DFT results

formula; case; theory; remark; result
amorphous InGaZnO4 of low density (4.75 g/cm³); "O atom (neighbours Zn at 1.85 Å (which has 3 O), In at 2.06 Å (5 O), In at 2.15 Å (5 O); 3.59 Å from the defect) at an O vacancy holding one H (charge 0; as H on metal; the missing O was bonded to 2 In and 1 Zn; nearest metals In at 1.6 Å, Zn at 2.4 Å, In at 2.4 Å, Ga at 3.0 Å and In at 3.7 Å)"; HSE06 on r²SCAN geometries; "a learned potential made the glass; it may ionize in a larger cell; this form is never the stable one in HSE06"; "s contribution to the local spin moment in the PAW sphere 0.007 electrons; p component of the local spin magnetization in the PAW sphere 0.058 electrons"
a-InGaO (In:Ga = 1:2); "H atom (neighbours Ga at 1.54 Å (which has 3 O), Ga at 1.94 Å (5 O); nearest O at 2.34 and 2.57 Å) at an O vacancy holding one H (charge 0; as H on metal; the missing O was bonded to 1 In and 2 Ga; nearest metals Ga at 1.7 Å, Ga at 1.9 Å, Ga at 3.0 Å, Ga at 3.2 Å and In at 3.3 Å)"; HSE06 on r²SCAN geometries; "a learned potential made the glass; it may ionize in a larger cell; this form is never the stable one in HSE06"; s contribution to the local spin moment in the PAW sphere 0.001 electrons
amorphous InGaZnO_x (In/Ga/Zn molar ratio 1/3/2); "O atom (neighbours Ga at 1.93 Å (which has 5 O), In at 2.11 Å (5 O), Ga at 2.15 Å (5 O); 2.47 Å from the defect) at an O vacancy with one H 4.2 Å away (charge 0; as H on metal; the missing O was bonded to 2 In and 1 Ga; the metals nearest to the vacant site are Ga at 1.9 Å, Zn at 1.9 Å, Zn at 2.3 Å, In at 3.1 Å and Ga at 3.8 Å)"; r²SCAN; "a learned potential made the glass; this form is never the stable one in HSE06"; "s contribution to the local spin moment in the PAW sphere 0.003 electrons; p component of the local spin magnetization in the PAW sphere 0.029 electrons"
amorphous InGaZnO_x (In/Ga/Zn molar ratio 5/1/3); "H atom (neighbours Zn at 1.63 Å (which has 3 O), Zn at 1.77 Å (4 O); nearest O at 2.71 and 2.71 Å) at an O vacancy holding one H (charge 0; as H on metal; the missing O was bonded to 2 In and 2 Zn; nearest metals Zn at 2.0 Å, In at 2.1 Å, In at 2.1 Å, Zn at 3.2 Å and Zn at 3.5 Å)"; HSE06 on r²SCAN geometries; "a learned potential made the glass; it may ionize in a larger cell; this form is never the stable one in HSE06"; s contribution to the local spin moment in the PAW sphere 0.015 electrons
amorphous Ga-Zn oxide (Ga:Zn = 2:1); "O atom (neighbours Ga at 1.80 Å (which has 4 O), Ga at 1.85 Å (4 O), Zn at 1.97 Å (4 O); 2.37 Å from the defect) at an O vacancy (charge +1; the missing O was bonded to 2 Ga and 1 Zn; nearest metals Ga at 1.7 Å, Zn at 2.3 Å, Ga at 3.1 Å, Ga at 3.3 Å and Ga at 3.4 Å)"; LAK on r²SCAN geometries; "a learned potential made the glass; it may ionize in a larger cell; this form is never the stable one in HSE06"; "s contribution to the local spin moment in the PAW sphere 0.011 electrons; p component of the local spin magnetization in the PAW sphere 0.060 electrons"
amorphous InGaZnO_x (In/Ga/Zn molar ratio 1/1/4); "O atom (neighbours Ga at 1.84 Å (which has 4 O), Ga at 1.85 Å (3 O), Zn at 1.95 Å (4 O); 2.91 Å from the defect) at an O vacancy with one H 2.5 Å away (charge 0; as H on metal; the missing O was bonded to 1 In, 1 Ga and 2 Zn; the metals nearest to the vacant site are Ga at 1.8 Å, Zn at 2.1 Å, In at 2.4 Å, Zn at 2.5 Å and Ga at 3.3 Å)"; r²SCAN; "a learned potential made the glass; this form is never the stable one in HSE06"; "s contribution to the local spin moment in the PAW sphere 0.003 electrons; p component of the local spin magnetization in the PAW sphere 0.059 electrons"
amorphous InGaZnO_x (In/Ga/Zn molar ratio 2/3/1); "In atom (neighbours O at 2.08, 2.10, 2.13, 2.19 and 2.31 Å; nearest metal Ga at 3.03 Å; 5.51 Å from the defect) at an O vacancy holding one H (charge 0; as H on metal; the missing O was bonded to 1 In and 2 Ga; nearest metals Ga at 1.8 Å, Ga at 2.0 Å, In at 2.5 Å, In at 2.6 Å and Ga at 3.5 Å)"; LAK on r²SCAN geometries; "a learned potential made the glass; it may ionize in a larger cell; this form is never the stable one in HSE06"; "s contribution to the local spin moment in the PAW sphere 0.011 electrons; p component of the local spin magnetization in the PAW sphere 0.002 electrons; local d spin magnetization in the PAW sphere 0.000 electrons"